Q: What does r2SCAN meta-GGA give for diffusion of the pair of substitutional Mg and a vacancy on Al sites along the Σ5 (310)[001] symmetric tilt grain boundary in CsCl-type IrAl (remark: not checked against measurements)?
A: The defect segregation energy, E_seg, from the IrAl bulk to the boundary (negative for attraction) is 0.11 eV.